| compound | space group | method | formation energy from the elements [eV per atom] |
|---|---|---|---|
| O7Rh2Sr3 | I4/mmm | r2SCAN meta-GGA | -2.03 |